r2SCAN molecular dynamics predicts that a PKA on the Mo sublattice of molybdenum disulfide (MoS2) (2H phase, one run with a 15.7 eV PKA bonded to 6 S atoms, 150-atom cell at 0 K, r2SCAN+rVV10 lattice constants, PKA launched ~3° off [0001] and 48° from the vector to a bonded neighbour, aimed 0.2 Å wide of the S atom 4.7 Å in front) has a time to peak potential energy of 117.2 fs, a displacement of the primary knock-on atom from its lattice site at maximum potential energy of 2.84 Å, a closest approach between any two molybdenum atoms in the cell of 2.88 Å, a Mo–S distance of closest approach in the simulation cell of 1.97 Å and a closest approach between any two sulfur atoms in the cell of 2.50 Å.